Simulation summary

polar Pca2₁ Hf0.5Zr0.5O2 with cation-site La and anion-site H fractions of 6.25% and 3.12% respectively, stress-free boundary conditions, one quasirandom Hf15Zr15La2O62H2 simulation cell, whole-cell polarization switching that swaps polar and spacer layers; r²SCAN+rVV10 (remark: this method missed its lab check; another path to the same state is lower; real films switch at far lower fields); intrinsic coercive field from the path's steepest slope (forward) 15.5 MV/cm; intrinsic coercive field from the path's steepest slope (backward) 9.9 MV/cm
CH2CHCCH adsorbed on Al-terminated NiAl(100); detailed balance with unit sticking on optB88-vdW//rev-vdW-DF2 (remark: the same calculation in rev-vdW-DF2 missed its lab check on binding energies); log10 of the desorption rate constant in s⁻¹ (200 °C) -21.4; log10 of the desorption rate constant in s⁻¹ (300 °C) -14.3; log10 of the desorption rate constant in s⁻¹ (400 °C) -9.4
clean Mo(110) surface, band of the antisymmetric deformation of CH3 bonded to Mo and Si (mixed with the umbrella of CH3 bonded to Mo and Si; the lower in wavenumber of 2 such; 2 modes per cell) at the reacting site before the step F* + SiMe3* → SiMe3F (earlier: SiMe3F dissociates at its bond to F), 1.1 nm² surface cell; rev-vdW-DF2 (remark: not checked against measurements); infrared intensity (per cell, field normal to the surface) 0.6 km/mol
Si(110) slab with H atoms on the remaining surface sites, band of the scissor of BH2 bonded to Ge (one mode per cell) at the reacting site after the step BH3(g) → BH2* + H* (at two bonded surface atoms (bare Ge and bare Ge)), 1.3 nm² surface cell; r²SCAN+rVV10 (remark: the product may have lower forms); harmonic wavenumber 1120 cm-1; harmonic wavenumber with D in place of H 853 cm-1
hydroxylated α-cristobalite SiO2(101) (single silanols, 4.9 OH/nm²), N atom (in C4H12N2Sb; bonded to 2 C and Sb; one of 2 alike) of the adsorbed product of the step O-H* + Sb(NMe2)3 → O-Sb(NMe2)2* + HNMe2, surface coverage 0.61 nm⁻²; PBEsol ΔSCF on r²SCAN+rVV10 geometries (remark: its lab check passed, but had no case like this; the product may have lower forms; less sure, as electrons probably drifted into a level that the hole pulls down); core-level N 1s binding energy (from the vacuum level of the adsorbate-free surface, calibrated to one measured line) 404.06 eV
breaking by HF in the presence of H3O⁺, in water, of the Si-Si bond of an edge Si(OH)F-Si on a ten-atom silicon cage capped with H (a (100)-face cluster model of silicon), 3 additional explicit water molecules, 1 M preassociated etchant, associative pathway; ωB97M-V/C-PCM//B3LYP-D4 (remark: this method missed its lab check); Gibbs energy of the reactant complex relative to the separated reactants (25 °C) 25.6 kJ/mol; Gibbs energy of the first transition state relative to the separated reactants (Si-F forms and H transfer, 25 °C) 60.3 kJ/mol; Gibbs energy of the first intermediate relative to the separated reactants (adduct, 25 °C) 41.0 kJ/mol; Gibbs energy of the second transition state relative to the separated reactants (Si-Si breaks and H transfer, 25 °C) 104.3 kJ/mol; Gibbs energy of the second intermediate relative to the separated reactants (with the bond broken and a new group on the center, 25 °C) 99.2 kJ/mol; Gibbs energy of the product complex relative to the separated reactants (25 °C) -77.9 kJ/mol
Ga at the As site near the cation-terminated In0.5Ga0.5As(001) interface with Al2O3 on top, distance into In0.5Ga0.5As from interface 1 of 2.6 Å, interface 1 being the upper (001) face of In0.5Ga0.5As with cation termination, against Al2O3, neighbours 2 Ga + 2 In; TASK (remark: one site in one model; a metastable level in HSE06; includes a wider rearrangement of the stack; the same calculation in HSE06 missed its lab check); transition level above valence band of In0.5Ga0.5As (-1/-2) 0.81 eV
excess oxygen atom in a-Cu50Zr50, not ZPE-corrected, mean across cells; RPBE on rescaled r²SCAN geometries (remark: not checked against measurements; a site's energy may be too low, if the glass itself settled; a most stable site has a host atom moved to another place, and a lower one may have been missed; for H in metallic glasses such barriers are mostly above the measured ones; a learned potential made the glass); activation energy of diffusion 1.58 eV
MgO (space group Fm-3m), Rh on Mg's site, charge 0, spin 1/2, about D4h symmetry, nucleus: Rh with 6 O at 2.12 to 2.28 Å, part of the defect and with the most spin; DD-PBE0 on HSE06 geometries; net spin on the atom (in its Voronoi cell) 0.794 electrons
surface-hydroxylated (0001) α-Al2O3 (areal density of bridging OH = 15.3 nm⁻²), C atom (in C8H17Cu2N2; bonded to 3 H and C; C-C 1.51 Å) of the adsorbed product of the step O-H* + [Cu(iPr-amd)]2 → O-Cu2(iPr-amd)* + HiPr-amd (iPr-amd = N,N'-diisopropylacetamidinato), surface coverage 0.73 nm⁻²; PBEsol ΔSCF on r²SCAN+rVV10 geometries (remark: its lab check passed, but had no case like this; the product may have lower forms); core-level C 1s binding energy (from the vacuum level of the adsorbate-free surface, calibrated to one measured line) 289.82 eV
RhCl3 + GeH2 → Rh(GeH2Cl)Cl2 (insertion, gas phase); r²SCAN-D4//ωB97X-D3(BJ) (remark: the same calculation in ωB97M-V missed its lab check on transition metals' reaction enthalpies; a ground state's spin is unsure); reaction enthalpy at 298 K -341.5 kJ/mol
Nb4N3 (space group I4/mmm, no. 139), Li diffusion by exchange with a vacancy, Nb-site species + V_Nb pair, chemical-potential range cut off by elemental precipitation or spontaneous vacancies, stability against other compounds not imposed; RPBE on r²SCAN geometries (remark: the same calculation in r2SCAN missed its lab check; diffusion in real samples may be far faster); activation energy of diffusion with equilibrium vacancies (Nb-rich) 4.68 eV; activation energy of diffusion with equilibrium vacancies (N-rich) 3.31 eV
PtCl2(CO)2 adsorbed on Si-terminated PtSi(011) (axes b < a < c) carrying 2.5 preadsorbed H per nm², supercell area of 1.58 nm²; RPBE//rev-vdW-DF2 (remark: the same calculation in rev-vdW-DF2 missed its lab check on clean surfaces; a pose with a barely broken bond is lower; an adsorbed state may be short-lived; it may split as it lands); adsorption energy (negative if bound) -0.25 eV
amorphous phase of Al3O3N, reaction Al-O + NH3 → Al-NH2 + H-O of one molecule with one Al-O bond, lowest of all such bonds tested; r²SCAN+rVV10 (remark: barely checked against measurements; a learned potential made the glass; probably about 0.2 eV too low, to judge by coupled cluster on molecules; the search is unsure in glasses with a metal; the attacked bond doesn't fully break; a higher saddle may lie on the way); transition-state energy (relative to the free gas and the empty glass) 0.99 eV
gas-phase reaction MoOCl2F2 + HF → MoOClF3 + HCl; transition-state theory with Eckart tunneling on PBE0-D3(BJ)//ωB97X-D3(BJ) (remark: the same calculation in ωB97M-V missed its lab check on rates); log10 of the rate constant in cm³ molecule⁻¹ s⁻¹ (100 °C, high-pressure limit) -17.3; log10 of the rate constant in cm³ molecule⁻¹ s⁻¹ (200 °C, high-pressure limit) -16.4; log10 of the rate constant in cm³ molecule⁻¹ s⁻¹ (300 °C, high-pressure limit) -15.9; log10 of the rate constant in cm³ molecule⁻¹ s⁻¹ (400 °C, high-pressure limit) -15.4
paraguanajuatite (Bi2Se3), Mo(i) center, Δμ_i = 0 for all elements, relative to the elemental phases; r²SCAN+rVV10 with HSE06 band edges (remark: a lower state may be missing; not checked against measurements); formation energy with Fermi level in mid gap 0.56 eV; most stable charge with Fermi level in mid gap 3 e
gaseous PdMe2(PMe3)⁻, doublet, anion of: dimethyl(trimethylphosphine)palladium; ωB97X-D3(BJ); highest Hirshfeld spin population on one methyl ligand 0.22; Hirshfeld spin population on the trimethylphosphine ligand 0.16
Si-Si bond-breaking attack of HF2⁻(aq) on the SiH(SiH3)2-SiH3 cluster model of silicon, no added explicit waters, c(etchant) = 1 mol dm⁻³, adduct-free direct pathway; ωB97M-V/SMD//B3LYP-D4 (remark: this method missed its lab check; the change with temperature is unreliable; B3LYP-D4 and ωB97M-V disagree, so the saddle may be misplaced; a lower path may exist; with so few waters the barrier may be far off); Gibbs energy barrier at 80 °C (largest rise from the reactants or any minimum reached first) 89.8 kJ/mol; log10 of the Eyring rate per bond in s⁻¹ (80 °C, 1 mol/L of etchant) -0.4
adsorption of NO on bare hexagonal La2O3(0001), not dissociated, surface concentration 0.83E14 cm-2; HSE06-D3//r²SCAN+rVV10 (remark: not checked against measurements); adsorption energy (negative if bound) -0.26 eV
the reaction ScCp3* + H* → ScCp2* + CpH* on Al/Sc-terminated Al3Sc(111) precovered with 6.9 H per nm², 2.03 nm² cell; harmonic transition-state theory on RPBE//rev-vdW-DF2 (remark: the surface itself rearranges; the search may have missed a lower arrangement of the layer; a lower path, on which other bonds change too, may exist; only an estimate, as no saddle converged; may be too fast, as any rise to the separated fragments isn't counted); log10 of the forward rate constant in s⁻¹ (200 °C, per site at unit coverages) -2.4; log10 of the forward rate constant in s⁻¹ (300 °C, per site at unit coverages) 0.5; log10 of the forward rate constant in s⁻¹ (400 °C, per site at unit coverages) 2.5
gaseous FeO2, name: iron dioxide; binary-encounter-Bethe (BEB) theory on Hartree-Fock orbitals with an ωB97M-V threshold (remark: not checked against measurements; its ionization threshold is unsure; a ground state's spin is unsure); total electron-impact ionization cross section at 15 eV 0.538 Å²
wurtzite-phase ZnO(0001) ALD starting surface with 5.6 bridging hydroxyls (OH) per nm², reaction OH* + NH3 → NH2* + H2O (surface group's replacement), 1.08 nm² supercell; r²SCAN+rVV10 (remark: not checked against measurements; the polar slab has an unscreened field; the product isn't quite the equation's); reaction energy (from the separated reactants to the separated products) 0.42 eV; reaction energy (from the separated reactants to the adsorbed products, before desorption) -0.71 eV; desorption energy of the gaseous product 1.13 eV
the reaction Ni(iPr-dad)* → Ni* + iPr-dad* on Ni/Si-terminated NiSi(111), iPr-dad: 1,4-diisopropyl-1,4-diazabutadiene; harmonic transition-state theory on r²SCAN+rVV10//rev-vdW-DF2 (remark: the same calculation in rev-vdW-DF2 missed its lab check on barriers; the saddle has no imaginary mode on a rigid slab); log10 of the forward rate constant in s⁻¹ (200 °C) 1.6
reaction 5 Mo(C6H6)2(g) + 3/2 Si2H6(g) -> Mo5Si3(s) + 10 C6H6(g) + 9/2 H2(g), per formula unit of Mo5Si3; CCSD(T) with measured sublimation enthalpies and rev-vdW-DF2's formation energy of the solid; reaction enthalpy at 298 K -12.36 eV